[r²SCAN+rVV10] V_O at the 180° (010) DW in polar o-phase HfO2 (Pca2_1), with the tetragonal pattern kept and the polar layers in register, at -2% biaxial strain across the polar axis, charge +2, defect at (0.25, 0.75, 0.25) of the non-polar parent's cell, 3-fold O site, one defect per 52 Å² of wall, wall moving with oxygen staying in its cation tetrahedron (remark: not checked against measurements; the periodic cell distorts the wall's potential step; the wall slides freely from some places; uncorrected for its images' field, which can attract the wall): ΔE_barrier for the DW to pass the defect, overall, easier direction = 0.971 eV, highest overall energy barrier for domain-wall motion past the defect in the harder direction = 1.011 eV
[HSE06 on r²SCAN+rVV10 geometries] Y-doped 180° (010) domain wall (Y on the Hf site) in the polar orthorhombic Pca2_1 phase of HfO2, in-register polar layers, tetragonal pattern unchanged, biaxial strain -2% normal to the polar axis, defect charge -1, non-polar parent-cell position (0, 0, 0), 1 defect/52 Å² of wall, oxygen not leaving its cation tetrahedron as the wall moves (remark: not checked against measurements; uncorrected for its images' field, which can attract the wall): ΔE_barrier for the DW to pass the defect, overall, easier direction = 0.397 eV, highest overall energy barrier for domain-wall motion past the defect in the harder direction = 0.600 eV
[HSE06 on r²SCAN+rVV10 geometries] (Mg_Zn)₂ complex at the 180° domain wall lying in the (21-30) plane of wurtzite ZnO, IDB* domain wall, kink-to-kink distance 2½ cells, step carried by the kinks already present, charge 0, two-site defect at (0.333, 0.667, 0) and (-0.667, -0.333, 0) of the nonpolar parent unit cell, planar defect density of 1 per 89 Å² of wall (remark: not checked against measurements): ΔE_barrier for the DW to pass the defect, overall, easier direction = 0.511 eV, highest overall energy barrier for domain-wall motion past the defect in the harder direction = 0.511 eV, ΔE‡ for motion of the undefected domain wall, same area of wall = 0.486 eV